crystal; space group; case; theory; remark; result
zinc-blende ZnS; F4̄3m; substitutional platinum impurity at the zinc site (PtZn); DD-RSH-CAM; -; "distance from the Pt atom to its nearest neighbour, S (charge -1) 2.29 Å; displacement of the Pt atom from the lattice site (charge -1) 0.72 Å; distance from the Pt atom to its nearest neighbour, S (charge -2) 2.24 Å; displacement of the Pt atom from the lattice site (charge -2) 1.12 Å"
bulk diffusion of S in Ru; -; -; RPBE; the same calculation in r2SCAN missed its lab check; "migration barrier of the pair of substitutional S and a vacancy on Ru sites 1.50 eV; migration barrier of the S interstitial or interstitialcy 0.85 eV"